DFT results

formula	symmetry	case	method	remark	surface energy γ [J/m2]
Au3 In2 Sn1(010) slab	P2_1/m, #11	3.8 Å thick	MS-B86bl	doubtful: it includes the strain energy of another functional's geometry	0.46